Formula; Symmetry; System; Functional; Remark; Result
(010)-oriented orthorhombic LiBC5 surface; Amm2; 3.8 Å film; RPBE; doubtful: it includes the strain energy of another functional's geometry; surface energy 3.32 J/m²
(11-20)-oriented rhombohedral CrTiCN surface; R3m; 4.4 Å film; PBEsol; not the ground state; net magnetic moment 0.10 μB per atom
WSn2; P6222; -; r2SCAN; -; volume 19.4 Å³ per atom
PtSnSe4; -; 2D slab; r2SCAN; -; formation energy -0.44 eV per atom